Within HSE06-D3(BJ)//r²SCAN+rVV10 with a CCSD(T) cluster correction, the etch step (*O)3Si(CH3) + HF(g) → (*O)2SiF(CH3) + *OH (HF breaking the Si-O back bond) on α-cristobalite SiO2(101) with 4.9 single silanols per nm² (1.63 nm² cell) (remark: r2SCAN+rVV10 missed its lab check on barriers) is found to have an intrinsic activation barrier (referenced to the adsorbed reactants) of 1.73 eV, a ΔE‡ measured from the separated reactants of 1.16 eV and a reverse barrier height of 0.55 eV.

Within rev-vdW-DF2//r²SCAN+rVV10, the reaction SiCl4(g) + H* → SiCl3* + HCl(g) (exchange with a surface group; the two bonds swap partners) at a surface Si atom at a step's edge on H-covered Si(001)-2×1 with unrebonded SB steps (4.73 nm² cell) (remark: not checked against measurements) is found to have a transition-state energy relative to the adsorbed state of 2.43 eV, an apparent barrier referenced to separated reactants of 2.11 eV, a reverse barrier height with respect to the products in their adsorbed state of 1.53 eV and an overall reaction barrier, maximum energy rise from any state to a subsequent state, including product desorption of 2.43 eV.